Computed values

Within r2SCAN meta-GGA, a (0001)-oriented MgGeTeO6 surface [P-31c, #163] is found to have a surface energy of 0.91 J/m². a (0001)-oriented Pb2SbI surface [R-3m, #166] was studied in r2SCAN meta-GGA, where its surface energy equals 0.20 J/m². Within r2SCAN meta-GGA, the (001) face of silver indium sulfide (AgIn5S8) [Pmma, #51] (remark: may be polar) is found to have a surface energy of 0.50 J/m². Within r²SCAN+rVV10, the (101) surface of YAlSe3 [Pm] is found to have a surface energy of 0.52 J/m². The (130) face of cesium neodymium zinc telluride (CsNdZnTe3) [Cmcm, #63] was studied in r2SCAN meta-GGA, where its surface energy equals 0.25 J/m². Within r2SCAN meta-GGA, a (010)-oriented intermetallic Tm13In2 surface [C2/m, #12] is found to have a surface energy of 1.13 J/m². The (105) face of hafnium cobalt boride (HfCo2B2) [I4/mmm, #139] (nonmagnetic calculation) was studied in r2SCAN meta-GGA, where its surface energy equals 3.07 J/m². The (101) surface of Ni2N [Pnnm] was studied in r2SCAN meta-GGA, where its surface energy equals 0.71 J/m². Within r2SCAN meta-GGA, the (100) face of magnesium zirconium nitride (MgZr3N4) [I4/mmm, #139] is found to have a surface energy of 1.54 J/m². The (100) face of erbium nickel boride (Er2Ni21B6) [Fm-3m, #225] was studied in r2SCAN meta-GGA, where its surface energy equals 2.36 J/m². The (001) surface of Er4Pd3Cu [Pmm2] was studied in r2SCAN meta-GGA, where its surface energy equals 1.10 J/m². The (0001) surface of LiBaAs [P-6m2] was studied in r²SCAN+rVV10, where its surface energy equals 0.78 J/m². Within r2SCAN meta-GGA, a (0001)-oriented T2-MgAl2C2 surface [P-3m1, #164] is found to have a surface energy of 1.36 J/m². The (011) surface of Pt3Si [Pnma] was studied in DFT (PBEsol), where its surface energy equals 1.66 J/m². a (10-10)-oriented intermetallic PrPdSn surface [P-62m, #189] was studied in r2SCAN meta-GGA, where its surface energy equals 1.20 J/m². Within RPBE, the (103) face of thallium tin selenide (TlSn2Se3) [Immm, #71] is found to have a surface energy of 0.02 J/m².